First-principles data

harmonic transition-state theory on RPBE//rev-vdW-DF2 predicts that CO2(a) → CO(a) + O(a) on the Mo(110) surface with a preadsorbed oxygen density of 10.7 atoms/nm² (periodic surface cell of 1.12 square nanometres) (remark: the layer has a lower arrangement that the search missed) has a base-10 logarithm of the per-site reverse rate constant in s⁻¹ at 300 °C and unit coverages of -6.2.

harmonic transition-state theory on optB88-vdW//rev-vdW-DF2 gives the reaction CH3CH* → CH3* + CH* on Si-terminated tetragonal MoSi2(112) (remark: the same calculation in rev-vdW-DF2 missed its lab check on barriers; the surface itself rearranges) a base-10 logarithm of the per-site reverse rate constant in s⁻¹ at 300 °C and unit coverages of -9.9.

harmonic transition-state theory on rev-vdW-DF2 gives the surface reaction Al(CH3)3(ads) + RuCl4(ads) → Al(CH3)3Cl(ads) + RuCl3(ads) on Ru(0001) (remark: this method missed its lab check on barriers; a bond is so stretched that an adsorbate may be little more than its pieces; only an estimate, as no saddle converged) a base-10 logarithm of the per-site reverse rate constant in s⁻¹ at 300 °C and unit coverages of 7.6.